DFT results

Calculations on InNi3N (Pm-3m) with rMS-RPBEl yield a formation energy per atom of -0.02 eV atom⁻¹.
With PBEsol, we obtain for InMgCa (P4/nmm) a density of states N(E) averaged over approximately E_F ± 0.2 eV of 0.443 states/eV per atom.
With r²SCAN+SOC, we obtain for AlZr2 (I4/mcm) a density of states N(E) averaged over approximately E_F ± 0.2 eV of 1.028 states/eV per atom.
Calculations on AlGa3P2Sb2 (R3m) (under uniaxial strain of -1.2% in the [11-20] direction) with r²SCAN+rVV10 yield a strain-induced change in total energy of 0.939 meV atom⁻¹ and a uniaxial normal stress (compression negative) of -1.133 GPa.
Calculations on Fe6SnSi (P4/mmm) with PBEsol+SOC yield a density of states N(E) averaged over approximately E_F ± 0.2 eV of 0.784 states/eV per atom, a largest local spin magnetic moment μ_spin of 2.608 μ_B and a magnitude of the largest atomic orbital magnetic moment of 0.062 μ_B.
With r2SCAN, we obtain for Ti3N (P6322) a lowest optical-branch frequency at the BZ center (negative for an imaginary mode) of 138.0 cm-1.
Calculations on Zr2Te3SeCl4 (Cm) (sheared by +1.5% between the [100] and [010] axes) with GLLB-SC yield a calculated bandgap energy of 1.85 eV.
Calculations on Sn3Tl3Sr2BaH3 (R3) with r2SCAN yield an average volume per atom of 26.2 Å3/atom.
With optB88-vdW, we obtain for BiInS2 (C2/m) a density of states N(E) averaged over approximately E_F ± 0.4 eV of 0.143 states/eV per atom.
Calculations on AgSbO2 (Pnma) with BLYP yield a directionally averaged hole effective mass (harmonic mean) of 0.993 m_e.
Calculations on Ti4AuAg (P4/mmm) with PBEsol yield a density of states N(E) averaged over approximately E_F ± 0.2 eV of 0.592 states/eV per atom, a G_H of 52.26 GPa, an isotropic Young's modulus in the Voigt–Reuss–Hill (VRH) scheme of 139.0 GPa, an elastic stiffness coefficient c11 of 211.4 GPa, an elastic stiffness coefficient c12 of 65.49 GPa and an elastic stiffness coefficient c13 of 127.2 GPa.
Calculations on W2AgLaO8 (I-4) with PBEsol yield a formation energy per atom of -2.28 eV atom⁻¹.
With MACE-MPA-0 (machine-learned potential), we obtain for Al2CuPt (P-6m2) a G_H of 41.92 GPa, an isotropic Young's modulus in the Voigt–Reuss–Hill (VRH) scheme of 113.1 GPa, an elastic stiffness coefficient c11 of 151.5 GPa, an elastic stiffness coefficient c12 of 90.87 GPa, an elastic stiffness coefficient c13 of 110.2 GPa and an elastic stiffness coefficient c33 of 233.7 GPa.
With HSE06, we obtain for TlKH2F4 (I422) an average volume per atom of 15.1 Å3/atom.
Calculations on AgMo (P21/m) with EAM (force field) (remark: doubtful) yield an average volume per atom of 17.5 Å3/atom.
With MS2, we obtain for CdBa2SeO6 (Fm-3m) a formation energy per atom of -1.89 eV atom⁻¹.
With SCAN+rVV10, we obtain for Ti2V2Ru (R-3m) a calculated bandgap energy of 0.00 eV.
With r²SCAN+rVV10, we obtain for Mg6SO3Se2 (P1) (+3% (100) biaxial strain) a strain-induced change in total energy of 13.64 meV atom⁻¹ and a mean in-plane stress (negative in compression) of 4.128 GPa.
With PBEsol, we obtain for GeSiO4 (P2221) an elastic-constant Debye temperature T_D of 361.5 K.
Calculations on AuW (Cmme) (cell parameters taken from NbAu) with r2SCAN yield a calculated bandgap energy of 0.00 eV.
Calculations on Au3N (Pm-3m) with r2SCAN yield a formation energy per atom of 0.83 eV atom⁻¹.
With HSE06, we obtain for ScSbO4 (Cmmm) (under uniaxial strain of +0.8% in the [010] direction) a calculated E_g^dir of 3.395 eV.
With r²SCAN+rVV10, we obtain for Bi2Te3 (R3m) (remark: doubtful: it includes the strain energy of another functional's geometry) a ΔE relative to R-3m of 13.82 meV atom⁻¹.
Calculations on TlSrKCl6 (P312) with LDA yield an electron effective mass of 0.79 m_e.